Calculated properties

binary-encounter-Bethe (BEB) theory on G0W0 levels//ωB97X-D3(BJ) predicts that gaseous SnF4 (name: tin tetrafluoride) (remark: not checked against measurements) has an energy of the electron-impact ionisation cross-section maximum of 112 eV.